Calculations on hexagonal pentatitanium trisilicide with DFT-r2SCAN yield a minimum over directions of the phonon-limited resistivity ρ at 300 K (r2SCAN, with SOC correction if any) of 30.69 μΩ·cm.